CH2CHO* on Mo(110) | RPBE//rev-vdW-DF2 (remark: the same calculation in rev-vdW-DF2 missed its lab check) | formation energy w.r.t. CH4(g) + H2O(g) + H2(g) 1.81 eV
Ru(cyclo[C(C(CH3)2)CHCHC(CH3)CHCH])(chd) adsorbed on Ru(10-11), chd: 1,3-cyclohexadiene | r2SCAN+rVV10//rev-vdW-DF2 (remark: the same calculation in rev-vdW-DF2 missed its lab check) | formation energy w.r.t. Ru(s) + CH4(g) + H2(g) 12.72 eV
H2O/2OH defect from one additional water molecule in reduced-density a-InGaZnO4 (4.75 g/cm³), at a site beside a void where it rests at charge 0 as two hydroxyls, with O bonded to Zn at 2.03 Å, Zn at 2.07 Å, In at 2.20 Å, and O bonded to Zn at 1.95 Å, In at 2.19 Å, Fermi level at the conduction band minimum, against water vapour | DD-PBE0 (remark: a learned potential made the glass; not checked against measurements, and a related check on crystals missed; without dispersion; one site in one model; includes a lasting rearrangement of the glass) | formation energy at charge 0 -1.44 eV
Ir(CH2CHCH2)(CH2CCH2)* on Ir(111) | RPBE//rev-vdW-DF2 (remark: the same calculation in rev-vdW-DF2 missed its lab check) | formation energy w.r.t. Ir(s) + CH4(g) + H2(g) 6.95 eV
CH3CH2CHC* on Rh(111) | rev-vdW-DF2 (remark: this method missed its lab check) | E_f (vs. CH4(g), H2(g)) 2.49 eV
Co(tmeda) adsorbed on Co(0001), tmeda: tetramethylethylenediamine | rev-vdW-DF2 (remark: this method missed its lab check) | formation energy referenced to solid Co and gas-phase CH4, NH3 and H2 4.53 eV
SiH2 adsorbed on Si-terminated C49-TiSi2(021) (axes a < c < b) | optB88-vdW//rev-vdW-DF2 (remark: the same calculation in rev-vdW-DF2 missed its lab check) | E_f (vs. SiH4(g), H2(g)) -0.46 eV